crystal & case & functional & remark & log10(r_net / s⁻¹) per site at 150 °C, competing reactions neglected & log10(r_net / s⁻¹) per site at 250 °C, competing reactions neglected & log10(r_net / s⁻¹) per site at 350 °C, competing reactions neglected & log10(r_net / s⁻¹) per site at 450 °C, competing reactions neglected \\
\hline
Mo(C₆H₆)* on a-TiO₂ (4.1 OH/nm², formed via Mo(C₆H₆)₂ → Mo(C₆H₆)* + C₆H₆) & reaction Mo(C6H6)* + H2 → Mo(H2)* + C6H6 (with the co-reactant's H-H bond parted), 1.46 nm² slab cell, gas phase at 10 Pa & transition-state theory on r2SCAN+rVV10 & not checked against measurements; a lower path may exist; a spin crossing wasn't calculated; one patch of a glass that a learned potential made; the adsorbed product is no minimum; the precursor's own reaction is doubtful & -6.9 & -4.2 & -2.6 & -1.8 \\